According to rev-vdW-DF2, 1,3-cyclohexadiene on the Mo(110) surface with 3.6 N(CH3)2/nm² preadsorbed (1.12 nm² cell, chd: 1,3-cyclohexadiene) (remark: the layer rearranges into a higher form than its reference, and a lower one may exist) has a shortest bond from adsorbate C to surface Mo of 2.22 Å, a shortest bond from adsorbate H to surface Mo of 2.08 Å, a longest C-C bond length within the adsorbate of 1.52 Å and a C-H bond length within the adsorbate of 1.14 Å.